Simulation summary

[r²SCAN] β-gallia in No. 12, bismuth replacing gallium (BiGa), on the Ga site with 6 O neighbours at a mean 2.00 Å, net spin 0 μB at charge +2 and 1 μB at charge +1 (remark: such values missed their lab check): luminescence band width at 0 K for capture of an electron by the defect with charge +2 = 0.55 eV
[HSE] monoclinic hafnium dioxide in No. 14, hydrogen-titanium pair (H_{i}–Ti_{Hf}), net spin 0 μB at charge -1 and 1 μB at charge -2, in a metastable form at charge -2 (remark: one charge is never the lowest (negative U); the pair isn't bound at some charges; the host also self-traps holes; such values missed their lab check): PL band width W(0 K) for hole capture by the -2 state = 0.52 eV
[r²SCAN] monoclinic zirconium oxide in No. 14, carbon interstitial (C_{i}), net spin 1 μB at charge -3 and 0 μB at charge -4, in a metastable form at charge -4 (remark: one charge is never the lowest (negative U); the same atoms are lower as another defect; the host also self-traps holes; such values missed their lab check): PL band width W(0 K) for hole capture by the -4 state = 0.46 eV